Task: estimate the HSE06 result for Nb₂IrCu [P4/mmm].
Answer: density of states within about 0.2 eV of the Fermi energy 0.771 states/eV per atom